Computed values

compound; functional; remark; result
Fd-3m Si(111) on Fm-3m K2O(111); r2SCAN+rVV10 with HSE06 band edges; -; "valence band offset of Si with respect to K2O 0.119 eV; conduction band offset of Si with respect to K2O -1.98 eV"
SiO2(101) [I-42d]/hexagonal CdSe(10-10) heterojunction, fit 2; r2SCAN+rVV10 with HSE06 band edges; -; "valence band offset of SiO2 with respect to CdSe -3.18 eV; conduction band offset of SiO2 with respect to CdSe 3.19 eV"
cubic SrZrO3(100)/tetragonal NdOBr(001) heterojunction; r2SCAN+rVV10 with HSE06 band edges; 4f levels left out; "valence band offset of SrZrO3 with respect to NdOBr 2.25 eV; conduction band offset of SrZrO3 with respect to NdOBr 1.60 eV"
I4/mmm Ba4As2O(001) on Fm-3m SrO(100), fit 2; r2SCAN+rVV10 with HSE06 band edges; -; "valence band offset of Ba4As2O with respect to SrO 2.33 eV; conduction band offset of Ba4As2O with respect to SrO -1.31 eV"
orthorhombic Mg2SiO4(100)/cubic MgAl2O4(111) heterojunction; r2SCAN+rVV10 with HSE06 band edges; -; "valence band offset of Mg2SiO4 with respect to MgAl2O4 -1.27 eV; conduction band offset of Mg2SiO4 with respect to MgAl2O4 -1.76 eV"
cubic InP(100)/cubic TiNiSn(100) heterojunction, fit 3; r2SCAN+rVV10 with HSE06 band edges; -; "valence band offset of InP with respect to TiNiSn 0.125 eV; conduction band offset of InP with respect to TiNiSn 0.911 eV"
P3121 BaZnO2(10-10) on P42/mnm TiO2(110); r2SCAN+rVV10 with HSE06 band edges; -; "valence band offset of BaZnO2 with respect to TiO2 -0.0183 eV; conduction band offset of BaZnO2 with respect to TiO2 0.587 eV"
tetragonal Cs2HgO2(001)/cubic SrSe(100) heterojunction; r2SCAN+rVV10 with HSE06 band edges; -; "valence band offset of Cs2HgO2 with respect to SrSe -2.25 eV; conduction band offset of Cs2HgO2 with respect to SrSe -1.79 eV"
monoclinic MnPS3(001)/rhombohedral Al4C3(0001) heterojunction; r2SCAN+rVV10 with HSE06 band edges; -; "valence band offset of MnPS3 with respect to Al4C3 -1.91 eV; conduction band offset of MnPS3 with respect to Al4C3 -1.07 eV"
F-43m CuCl(110) on I-4 BAsO4(100); r2SCAN+rVV10 with HSE06 band edges; -; "valence band offset of CuCl with respect to BAsO4 5.40 eV; conduction band offset of CuCl with respect to BAsO4 1.02 eV"
palmierite-type Ba3V2O8(0001)/trigonal MgAl2C2(0001) heterojunction; r2SCAN+rVV10 with HSE06 band edges; -; "valence band offset of Ba3V2O8 with respect to MgAl2C2 -4.56 eV; conduction band offset of Ba3V2O8 with respect to MgAl2C2 -1.75 eV"
orthorhombic In4Te3(010)/cubic Th3P4(110) heterojunction; r2SCAN+rVV10 with HSE06 band edges; -; "valence band offset of In4Te3 with respect to Th3P4 0.674 eV; conduction band offset of In4Te3 with respect to Th3P4 0.595 eV"
I-42d AgGaTe2(110) on P21/m HfS3(001); r2SCAN+rVV10 with HSE06 band edges; -; "valence band offset of AgGaTe2 with respect to HfS3 1.35 eV; conduction band offset of AgGaTe2 with respect to HfS3 0.472 eV"
tetragonal ThOTe(001)/cubic BaSnO3(100) heterojunction; r2SCAN+rVV10 with HSE06 band edges; -; "valence band offset of ThOTe with respect to BaSnO3 0.465 eV; conduction band offset of ThOTe with respect to BaSnO3 -1.58 eV"
orthorhombic ScAlN2(110) [wurtzite (10-10)]/orthorhombic KNbO3(010) heterojunction; r2SCAN+rVV10 with HSE06 band edges; -; "valence band offset of ScAlN2 with respect to KNbO3 2.72 eV; conduction band offset of ScAlN2 with respect to KNbO3 3.64 eV"
tetragonal TeO2(110)/rhombohedral RbLaSe2(0001) heterojunction, fit 2; r2SCAN+rVV10 with HSE06 band edges; -; "valence band offset of TeO2 with respect to RbLaSe2 -1.36 eV; conduction band offset of TeO2 with respect to RbLaSe2 -0.101 eV"
R-3m BaSiF6(11-20) on P63/mmc MoTe2(0001); r2SCAN+rVV10 with HSE06 band edges; -; "valence band offset of BaSiF6 with respect to MoTe2 -5.24 eV; conduction band offset of BaSiF6 with respect to MoTe2 3.86 eV"
cubic MgS(100)/monoclinic SrBi2O4(100) heterojunction; r2SCAN+rVV10 with HSE06 band edges; -; "valence band offset of MgS with respect to SrBi2O4 0.857 eV; conduction band offset of MgS with respect to SrBi2O4 1.16 eV"
NaCl-type LuN(100)/cubic GaAs(110) heterojunction; r2SCAN+rVV10 with HSE06 band edges; -; "valence band offset of LuN with respect to GaAs 0.721 eV; conduction band offset of LuN with respect to GaAs 0.479 eV"
cubic YNiBi(110)/TiO2(110) [P42/mnm] heterojunction; r2SCAN+rVV10 with HSE06 band edges; -; "valence band offset of YNiBi with respect to TiO2 3.26 eV; conduction band offset of YNiBi with respect to TiO2 0.105 eV"
Pn-3m SiC2N4(100) on P21/c TaON(11-1); r2SCAN+rVV10 with HSE06 band edges; -; "valence band offset of SiC2N4 with respect to TaON -0.300 eV; conduction band offset of SiC2N4 with respect to TaON 2.19 eV"
tetragonal ZnSnP2(110)/tetragonal AlInP2(100) [zincblende (110)] heterojunction; r2SCAN+rVV10 with HSE06 band edges; -; "valence band offset of ZnSnP2 with respect to AlInP2 0.312 eV; conduction band offset of ZnSnP2 with respect to AlInP2 -0.158 eV"
P63/mmc AgAlO2(11-20) on C2/c Nb2O5(001); r2SCAN+rVV10 with HSE06 band edges; -; "valence band offset of AgAlO2 with respect to Nb2O5 1.37 eV; conduction band offset of AgAlO2 with respect to Nb2O5 0.145 eV"
F-43m BeSe(110) on Pna21 CdP2(110), fit 2; r2SCAN+rVV10 with HSE06 band edges; -; "valence band offset of BeSe with respect to CdP2 -0.984 eV; conduction band offset of BeSe with respect to CdP2 0.234 eV"